interstitial H near the interfaces of the Si(001)/SiO₂/Hf₀.₅Zr₀.₅O₂ stack, 0.7 Å into the amorphous SiO2 from interface 2, the first interface of SiO2 with Hf0.5Zr0.5O2, bonded to 1 O at charge +1, bonded to 1 Hf + 1 Zr at charge -1, Fermi level at the VBM of Si, against H2 molecules / HISS (remark: one site in one model; its depth differs with its charge; not checked against measurements) / formation energy (charge -1): 0.90 eV
non-crystalline In–Ga–Zn oxide with [In]:[Ga]:[Zn] = 1:2:1, Ga atom (bonded to 5 O; 2.91 Å from the defect) at interstitial H (charge -1; as a hydroxyl; nearest metals Zn at 2.5 Å, Zn at 2.5 Å, Ga at 2.6 Å, Ga at 2.6 Å and Ga at 2.9 Å) / r2SCAN meta-GGA (remark: such values missed their lab check; a learned potential made the glass; metals trap two of the electrons, and in HSE06 such forms are almost never as stable as charge +1; includes a lasting rearrangement of the glass) / quadrupole coupling C_Q of ⁷¹Ga: 20.2 MHz / field-gradient asymmetry η: 0.54
Cu (copper) [Fm3̄m], random substitution of copper by iridium, c = 2.9/100 per lattice site, no phonons, direction-averaged / PBEsol + Kubo-Greenwood / residual resistivity: 14.0 μΩ cm / residual resistivity per defect concentration: 4.9 μΩ cm per % of sites
non-crystalline In–Ga–Zn oxide with [In]:[Ga]:[Zn] = 1:4:1, O atom (neighbours Ga at 1.84 Å (which has 4 O), Ga at 1.97 Å (3 O), In at 2.14 Å (6 O); 2.52 Å from the defect) at an O vacancy with one H 2.6 Å away (charge -1; as H on metal; the missing O was bonded to 1 In and 2 Ga; the metals nearest to the vacant site are Ga at 1.4 Å, In at 1.9 Å, Ga at 2.1 Å, Zn at 3.1 Å and Ga at 3.4 Å) / r2SCAN meta-GGA (remark: not checked against measurements; a learned potential made the glass; metals trap two of the electrons, and in HSE06 such forms are almost never as stable as charge +1; without the cell's charged background, about 0.2 eV higher per unit of positive charge; with the core hole its sign may differ) / initial-state O 1s binding-energy shift (relative to its element's mean in the defect-free film): -0.04 eV / initial-state O 1s binding-energy shift (relative to the same atom without the defect): -0.30 eV
zinc-blende AlP [F-43m], Ir on Al's site / HSE06 hybrid DFT / highest stable charge: 2 e / lowest stable charge: -1 e
MgO [Fm-3m], Pt on Mg's site, charge -1, spin 1/2, about D4h symmetry, nucleus: O with 5 Mg at 1.89 to 2.08 Å, 2.45 Å from the atom with the most spin, mean of 2 alike / HSE06 hybrid DFT / principal ¹⁷O hyperfine value (smallest in size): 14.9 MHz / principal ¹⁷O hyperfine value (middle in size): 14.9 MHz / principal ¹⁷O hyperfine value (largest in size): 18.9 MHz / core-polarization part of the isotropic ¹⁷O hyperfine coupling: -1.60 MHz
thermal ALD of Mo5Si3 on Si-terminated Mo5Si3(110) from MoOCl4, then SiH2Cl2, doses: 10 Pa for 2 s then 100 Pa for 10 s, with 5 s purges / a mean-field microkinetic model on optB88-vdW//rev-vdW-DF2 (worse than guessing on published processes) (remark: this model missed its lab check; some by-products' volatility is assumed; saturation is unsure, as dense layers rebuild the surface; no growth of Mo5Si3, with solid SiO2 favoured; that may be false, as this functional puts deposition too far uphill) / net Mo growth per cycle (400 °C): 0.00 atoms/nm² / net Si growth per cycle (400 °C): 0.00 atoms/nm²
the gas-phase dissociation TePhCl → TeCl + Ph / CCSD(T)//ωB97X-D3(BJ) (remark: not checked against measurements) / bond dissociation energy at 0 K: 2.73 eV
fluorinated bixbyite Y2O3(111), with 3.1 F per nm², reaction Y* + 3 F* + 3 SiI4(g) → Y vacancy + YI3(g) + 3 SiFI3(g) at a top Y atom (originally bonded to 3 O and 3 F), 1.94 nm² cell / r2SCAN+rVV10 (remark: this method missed its lab check on which materials etch) / overall reaction energy per atom removed: 7.28 eV
AlN (aluminium nitride), aluminum on the nitrogen site, spin-polarized, total moment 3 μB at charge state +1 and 2 μB at charge state 0 / HSE06 hybrid DFT (remark: such values missed their lab check) / relaxation energy (charge +1, from the geometry of charge 0): 0.80 eV / Huang Rhys factor (charge +1, from the geometry of charge 0): 17 / effective phonon energy (charge +1, along the +1/0 configuration coordinate): 38 meV / relaxation energy (charge 0, from the geometry of charge +1): 0.74 eV / Huang Rhys factor (charge 0, from the geometry of charge +1): 16 / effective phonon energy (charge 0, along the +1/0 configuration coordinate): 38 meV
4H-carborundum [P6₃mc], complex of a magnesium atom occupying a silicon lattice site and a magnesium atom occupying a silicon lattice site, Si(k) and Si(k) sites, total magnetization 2 μ_B (q = -2) and 1 μ_B (q = -3) / DD-r2SCAN (remark: the spin is unsure; the pair isn't bound at some charges; from an extrapolated curve; such barriers missed their lab check, and real ones can be far lower) / classical capture barrier from the configuration-coordinate curves (electron capture at charge -2): 1.20 eV
C_O with added H near the a-Al₂O₃/a-In₃GaZn₂O₈ interface, d_int = 2.3 Å (in a-In₃GaZn₂O₈, from interface #1) / HISS (remark: one site in one model; one charge is only metastable; the glass itself may hold the carrier; includes a wider rearrangement of the stack; its depth differs with its charge; the same calculation in HSE06 missed its lab check) / transition level above valence band of amorphous In3GaZn2O8 (+1/0): 3.24 eV
a-GaZnO (Ga:Zn = 2:1), Ga atom (bonded to 4 O; 3.54 Å from the defect) at interstitial H (charge -1; as a hydroxyl; nearest metals Zn at 2.4 Å, Ga at 2.4 Å, Ga at 2.4 Å, Zn at 2.5 Å and Ga at 2.6 Å) / LAK on r2SCAN geometries (remark: such values missed their lab check; a learned potential made the glass; metals trap two of the electrons; includes a lasting rearrangement of the glass; the sign means little, as η is near 1) / quadrupole coupling C_Q of ⁷¹Ga: 13.9 MHz
GaN (gallium mononitride), complex of a beryllium atom occupying a gallium lattice site and a beryllium atom occupying a gallium lattice site, charge -1, spin 1/2, about Cs symmetry, nucleus: Ga with 4 N at 1.93 to 1.98 Å, 2.88 Å from the atom with the most spin / DD-PBE0 on HSE06 geometries / quadrupole coupling eQVzz/h of ⁶⁹Ga: -11.3 MHz / net spin on the atom (in its Voronoi cell): -0.002 electrons
5L WS₂ (AbA/CaC/AbA/BcB/CbC), stacking order: bottom → top, anions: uppercase / optB86b-vdW (remark: not checked against measurements; this method probably binds layers somewhat too strongly) / interlayer binding energy (per interface): 25.18 meV/Å²
GaF₃ (011̄2) facet at its site of sixfold coordination, reaction Ga* + 3 F* + 2 Sn(acac)2(g) → Ga vacancy + GaF(acac)2(g) + 2 SnF(acac)(g) at a top Ga atom (originally bonded to 6 F), surface area of 2.01 nm² per cell / ωB97M-V//r2SCAN+rVV10 (remark: r2SCAN+rVV10 missed its lab check on which materials etch) / overall reaction energy per atom removed: 2.91 eV